Simulation summary

RPBE gives the Cu-doped coincidence interface between Ru(0001) and Ti(0001) (1 solute per 1.01 nm², 16:13 surface unit cell match, twist angle 13.9°, Ti strain 2.2% and 2.2%) (remark: the same calculation in r2SCAN missed its lab check; an idealized interface, with no sites tried inside the Ti; the conductor would break within itself first) a Δ(2γ_int) per solute atom in the Rice-Wang model, solute on the Ti fracture surface (negative = embrittling) of -0.37 eV.
r2SCAN predicts that Cl solute atom at the Σ3 (112) symmetric tilt grain boundary about [1-10] in fcc Ir (solute coverage of one atom per 0.72 nm²) (remark: only its sign was checked against measurements) has a Δ(2γ_int) per solute atom in the Rice-Wang model, solute in the as-cleaved position (negative = embrittling) of -3.67 eV and a change in ideal work of separation per area, solute remaining where cleavage leaves it of -0.81 J/m2.
RPBE gives interstitial O at the coincidence interface of Al-terminated θ-CuAl2(001) with TiN(001) (one solute atom per 0.72 nm², matched at 1:4 surface cells, rotated by 0°, TiN strained by 0.3% and 0.3%) (remark: the same calculation in r2SCAN missed its lab check; an idealized interface, with no sites tried inside the TiN) a change in ideal work of separation per segregant atom, Rice-Wang thermodynamic model, segregant on the CuAl2 fracture surface (negative if embrittling) of -0.42 eV.
r2SCAN gives Mn segregated to the coincidence interface between Cu(111) and Al-terminated wurtzite AlN(0001) (1 solute per 0.72 nm², 13:9 surface unit cell match, twist angle 13.9°, AlN strain -2.2% and -2.2%) (remark: this method missed its lab check; an idealized interface, with no sites tried inside the AlN; the host has moments that may be an artifact; the conductor would break within itself first; includes a transfer of charge that parted faces wouldn't have) a change in ideal work of separation per segregant atom, Rice-Wang thermodynamic model, segregant on the AlN fracture surface (negative if embrittling) of 0.46 eV and a ΔW_sep/A, solute on the AlN fracture surface of 0.10 J/m2.
r2SCAN predicts that Ti replacing Ni at the (101) twin boundary in NiSi with the MnP structure (solute coverage of one atom per 1.01 nm²) (remark: not checked against measurements; the fracture surfaces are metastable) has a Δ(2γ_int) per solute atom in the Rice-Wang model, solute in the as-cleaved position (negative = embrittling) of -0.78 eV, a change in ideal work of separation per area, solute remaining where cleavage leaves it of -0.12 J/m2 and an E(solute at its as-cleaved free-surface site) − E(solute substituted in bulk NiSi) of -2.15 eV.
r2SCAN predicts that Pd at the coincidence-site-lattice interface Cu(111)/bcc Ta(110) (1 solute per 0.78 nm², 14:10 surface unit cell match, twist angle 10.2°, Ta strain 3.1% and -2.7%) (remark: this method missed its lab check; an idealized interface, with no sites tried inside the Ta; the conductor would break within itself first) has a Δ(2γ_int) per solute atom in the Rice-Wang model, solute on the Cu fracture surface (negative = embrittling) of 0.22 eV and a W_sep(segregated) − W_sep(clean), solute on the Cu free surface of 0.05 J/m2.
PBEsol predicts that interstitial N at the metastable form of the coincidence interface of Si-terminated NiSi2(111) with N-terminated TiN(111) (1 solute per 0.88 nm², 7:12 surface unit cell match, twist angle 10.9°, TiN strain -2.8% and -2.8%) (remark: the same calculation in r2SCAN missed its lab check; an idealized interface, with no sites tried inside the TiN; the clean interface may be only metastable; the conductor would break within itself first; the fracture surfaces are metastable) has a change in ideal work of separation per segregant atom, Rice-Wang thermodynamic model, segregant on the NiSi2 fracture surface (negative if embrittling) of -0.33 eV.
r2SCAN predicts that the t-MoSi2(110)/Si-terminated 3C-SiC(111) coincidence interface containing interstitial H (1 solute per 0.71 nm², 4:9 surface unit cell match, twist angle 0.1°, SiC strain -2% and -2.3%) (remark: this method missed its lab check; an idealized interface, with no sites tried inside the SiC; includes a transfer of charge that parted faces wouldn't have) has a change in ideal work of separation per segregant atom, Rice-Wang thermodynamic model, segregant on the SiC fracture surface (negative if embrittling) of -1.54 eV and a ΔW_sep/A, solute on the SiC fracture surface of -0.35 J/m2.
r2SCAN gives S substituting for Al at the non-ground-state (metastable) Σ5 (310)[001] symmetric tilt boundary in θ-CuAl2 (solute coverage of one atom per 0.91 nm²) (remark: not checked against measurements) an effect of solute on work of separation, per solute atom, Rice-Wang (positive = cohesion-enhancing, negative = embrittling), ground-state solute site on either fracture surface of -0.36 eV, an areal change in separation energy caused by the solute, for the most favorable site on either fracture surface of -0.06 J/m2 and a ΔE_seg,surf vs substitutional site in bulk CuAl2, most stable site on either fracture surface, negative if bound of -2.14 eV.
r2SCAN gives Mo at the Σ9 (221)[1-10] symmetric tilt grain boundary in fcc Cu (one solute atom per 0.77 nm²) (remark: only its sign was checked against measurements) a Δ(2γ_int) per solute atom in the Rice-Wang model, solute in the as-cleaved position (negative = embrittling) of 0.45 eV and a change in ideal work of separation per area, solute remaining where cleavage leaves it of 0.09 J/m2.
r2SCAN gives Cl at the coincidence interface of Ir(111) with β-Si3N4(0001) (one solute atom per 1.60 nm², matched at 25:3 surface cells, rotated by 30°, Si3N4 strained by 3.2% and 3.2%) (remark: this method missed its lab check; an idealized interface, with no sites tried inside the Si3N4; may not be fully relaxed; includes a transfer of charge that parted faces wouldn't have) a change in ideal work of separation per segregant atom, Rice-Wang thermodynamic model, segregant on the Si3N4 fracture surface (negative if embrittling) of -2.32 eV and a ΔW_sep/A, solute on the Si3N4 fracture surface of -0.23 J/m2.
RPBE predicts that H at the Ir(111)/Ti(0001) coincidence interface (1 solute per 1.02 nm², 16:13 surface unit cell match, twist angle 13.9°, Ti strain 2.7% and 2.7%) (remark: the same calculation in r2SCAN missed its lab check; an idealized interface, with no sites tried inside the Ti; the interface's composition is only metastable; a lower structure may exist; the conductor would break within itself first) has a Δ(2γ_int) per solute atom in the Rice-Wang model, solute on the Ti fracture surface (negative = embrittling) of -0.38 eV.
PBEsol predicts that the B-doped (11-24)[1-100] symmetric tilt GB in hcp Ru (solute coverage of one atom per 0.65 nm²) (remark: only its sign in r2SCAN was checked against measurements) has a Δ(2γ_int) per solute atom in the Rice-Wang model, solute in the as-cleaved position (negative = embrittling) of 0.48 eV.
RPBE predicts that silicon on Al sites in the RuAl(110) / Ti-terminated TiN(111) coincidence interface (1 solute per 1.64 nm², 13:21 surface unit cell match, twist angle 11.3°, TiN strain 1.7% and -1.2%) (remark: the same calculation in r2SCAN missed its lab check; an idealized interface, with no sites tried inside the TiN; the conductor would break within itself first) has a change in ideal work of separation per segregant atom, Rice-Wang thermodynamic model, segregant on the TiN fracture surface (negative if embrittling) of 3.23 eV.
RPBE predicts that N at the coincidence interface of Ru(0001) with N-terminated TiN(111) (1 solute per 1.01 nm², 16:13 surface unit cell match, twist angle 13.9°, TiN strain 0.3% and 0.3%) (remark: the same calculation in r2SCAN missed its lab check; an idealized interface, with no sites tried inside the TiN) has a Δ(2γ_int) per solute atom in the Rice-Wang model, solute on the Ru fracture surface (negative = embrittling) of -2.29 eV.
PBEsol gives N at the coincidence-site-lattice interface Rh(111)/bcc Ta(110) (1 solute per 0.75 nm², 6:5 surface unit cell match, twist angle 19.5°, Ta strain -0.4% and -2.4%) (remark: the same calculation in r2SCAN missed its lab check; an idealized interface, with no sites tried inside the Ta; the conductor would break within itself first) a Δ(2γ_int) per solute atom in the Rice-Wang model, solute on the Rh fracture surface (negative = embrittling) of 1.14 eV.
r2SCAN gives C1 (CaF2-type) CoSi2 with S substituted on Si sites at the Σ11 (113)[1-10] symmetric tilt grain boundary (solute coverage of one atom per 0.94 nm²) (remark: not checked against measurements; the host has moments that may be an artifact; the fracture surfaces are metastable) an effect of solute on work of separation, per solute atom, Rice-Wang (positive = cohesion-enhancing, negative = embrittling), ground-state solute site on either fracture surface of -1.86 eV, an areal change in separation energy caused by the solute, for the most favorable site on either fracture surface of -0.32 J/m2 and a ΔE_seg,surf vs substitutional site in bulk CoSi2, most stable site on either fracture surface, negative if bound of -2.23 eV.
r2SCAN gives Ti at the Cu(111)/Ru(0001) coincidence interface (1 solute per 0.72 nm², 13:12 surface unit cell match, twist angle 16.1°, Ru strain -2.7% and -2.7%) (remark: this method missed its lab check; an idealized interface, with no sites tried inside the Ru; the conductor would break within itself first) a Δ(2γ_int) per solute atom in the Rice-Wang model, solute on the Ru fracture surface (negative = embrittling) of 0.23 eV and a W_sep(segregated) − W_sep(clean), solute on the Ru free surface of 0.05 J/m2.
r2SCAN gives As in place of Si at the MoSi2(110) (tetragonal) / TiN(111) (Ti-terminated) coincidence interface (1 solute per 0.71 nm², 4:9 surface unit cell match, twist angle 0.1°, TiN strain 0.9% and 0.6%) (remark: this method missed its lab check; an idealized interface, with no sites tried inside the TiN; the conductor would break within itself first) a change in ideal work of separation per segregant atom, Rice-Wang thermodynamic model, segregant on the MoSi2 fracture surface (negative if embrittling) of -0.44 eV and a ΔW_sep/A, solute on the MoSi2 fracture surface of -0.10 J/m2.
r2SCAN predicts that niobium at the Σ3 (110) twist boundary in body-centered cubic molybdenum (solute coverage of one atom per 0.84 nm²) (remark: only its sign was checked against measurements) has an effect of solute on work of separation, per solute atom, Rice-Wang (positive = cohesion-enhancing, negative = embrittling), ground-state solute site on either fracture surface of -0.24 eV and an areal change in separation energy caused by the solute, for the most favorable site on either fracture surface of -0.05 J/m2.
RPBE gives P at the coincidence interface of Mo(110) with O-terminated α-quartz SiO2(0001) (one solute atom per 1.19 nm², matched at 17:6 surface cells, rotated by 4.7°, SiO2 strained by -0.9% and -4.3%) (remark: the same calculation in r2SCAN missed its lab check; an idealized interface, with no sites tried inside the SiO2; the partner has distorted; the conductor would break within itself first; the fracture surfaces are metastable; the bare oxygen-rich face may have a lower form) a Δ(2γ_int) per solute atom in the Rice-Wang model, solute on the Mo fracture surface (negative = embrittling) of -1.94 eV.
RPBE predicts that Cl substituting for Si at the coincidence interface of C54 TiSi2(001) with Ru(0001) (one solute per 0.79 nm² of interface, 1:3 commensurate surface cells, twist angle 29.9°, in-plane strains of 2% and 1.4% in Ru, axes chosen so that a < b < c) (remark: the same calculation in r2SCAN missed its lab check; an idealized interface, with no sites tried inside the Ru; a lower, rearranged form isn't counted; the conductor would break within itself first) has a change in ideal work of separation per segregant atom, Rice-Wang thermodynamic model, segregant on the TiSi2 fracture surface (negative if embrittling) of -2.62 eV.
PBEsol gives C interstitial at the coincidence-site-lattice interface between Al3Sc(111) and N-terminated TaN(0001) with the WC structure (1 solute per 0.87 nm², 1:4 surface unit cell match, twist angle 0°, TaN strain -1.6% and -1.6%) (remark: the same calculation in r2SCAN missed its lab check; an idealized interface, with no sites tried inside the TaN; the conductor would break within itself first; the fracture surfaces are metastable) a change in ideal work of separation per segregant atom, Rice-Wang thermodynamic model, segregant on the Al3Sc fracture surface (negative if embrittling) of -0.89 eV.
r2SCAN predicts that Mg at the coincidence interface of Cu(111) with Si-terminated 3C-SiC(111) (one solute atom per 0.72 nm², matched at 13:9 surface cells, rotated by 13.9°, SiC strained by -1.4% and -1.4%) (remark: this method missed its lab check; an idealized interface, with no sites tried inside the SiC; the conductor would break within itself first) has a Δ(2γ_int) per solute atom in the Rice-Wang model, solute on the Cu fracture surface (negative = embrittling) of -0.33 eV and a W_sep(segregated) − W_sep(clean), solute on the Cu free surface of -0.07 J/m2.
PBEsol gives Sn solute atom at the Σ3 (112) symmetric tilt grain boundary about [1-10] in fcc Rh (solute coverage of one atom per 0.71 nm²) (remark: only its sign in r2SCAN was checked against measurements) a Δ(2γ_int) per solute atom in the Rice-Wang model, solute in the as-cleaved position (negative = embrittling) of -0.60 eV.
RPBE+D4 gives the Cu(111)/double-layer graphene coincidence interface containing Zr (1 solute per 0.66 nm², 12:13 surface-cell coincidence, twist 16.1°, graphene strain -1.5% and -1.5%) (remark: the same calculation in r2SCAN missed its lab check; an idealized interface, with no sites tried inside the graphene) a change in work of separation per solute atom (Rice-Wang model, solute left on the graphene surface, negative for embrittlement) of 4.14 eV.
PBEsol gives NiAl (CsCl prototype), Σ3 (112)[1-10] symmetric tilt GB, F interstitial (solute coverage of one atom per 0.80 nm²) (remark: not checked against measurements) an effect of solute on work of separation, per solute atom, Rice-Wang (positive = cohesion-enhancing, negative = embrittling), ground-state solute site on either fracture surface of -3.76 eV.
r2SCAN predicts that Bi-doped Σ7 (321)[-111] symmetric tilt grain boundary in fcc Au (solute coverage of one atom per 0.95 nm²) (remark: only its sign was checked against measurements; the fracture surfaces are metastable) has an effect of solute on work of separation, per solute atom, Rice-Wang (positive = cohesion-enhancing, negative = embrittling), ground-state solute site on either fracture surface of -1.09 eV and an areal change in separation energy caused by the solute, for the most favorable site on either fracture surface of -0.18 J/m2.
RPBE predicts that Cl on the Sc sublattice at the Σ5 (210)[001] symmetric tilt GB of Cu3Au-type Al3Sc (solute coverage of one atom per 1.12 nm²) (remark: not checked against measurements) has a Δ(2γ_int) per solute atom in the Rice-Wang model, solute in the as-cleaved position (negative = embrittling) of -2.44 eV.
RPBE predicts that C at the coincidence-lattice interface between Ir(111) and Si-terminated 3C-SiC(111) (1 solute per 0.77 nm², 4:3 surface unit cell match, twist angle 30°, SiC strain 1.9% and 1.9%) (remark: the same calculation in r2SCAN missed its lab check; an idealized interface, with no sites tried inside the SiC; the conductor would break within itself first; includes a transfer of charge that parted faces wouldn't have) has a change in ideal work of separation per segregant atom, Rice-Wang thermodynamic model, segregant on the SiC fracture surface (negative if embrittling) of -1.02 eV.
RPBE gives fluorine at the coincidence-lattice interface between Mo(110) and the Si-terminated (111) face of cubic 3C-SiC (1 solute per 0.84 nm², 6:5 surface unit cell match, twist angle 19.5°, SiC strain 2.3% and 0.2%) (remark: the same calculation in r2SCAN missed its lab check; an idealized interface, with no sites tried inside the SiC) a Δ(2γ_int) per solute atom in the Rice-Wang model, solute on the Mo fracture surface (negative = embrittling) of -3.40 eV.
r2SCAN gives S segregant at the Ta-terminated Cu(111)/WC-type TaN(0001) coincidence interface (1 solute per 0.66 nm², 4:3 surface unit cell match, twist angle 30°, TaN strain -0.6% and -0.6%) (remark: this method missed its lab check; an idealized interface, with no sites tried inside the TaN; the host has moments that may be an artifact; the conductor would break within itself first) a Δ(2γ_int) per solute atom in the Rice-Wang model, solute on the Cu fracture surface (negative = embrittling) of -1.20 eV and a W_sep(segregated) − W_sep(clean), solute on the Cu free surface of -0.29 J/m2.